Computed values

## SrVO6P [P21/c]
Meep, on r2SCAN with the gap of HSE06 results
polarization extinction ratio (PER) of the wire grid at 365 nm: 0.0 dB
365 nm transmittance as a wire-grid polarizer: 96 %

## SrNiIn4 [Cmcm]
r2SCAN, from the optical spectrum results
Drude plasma energy ħω_p: 4.95 eV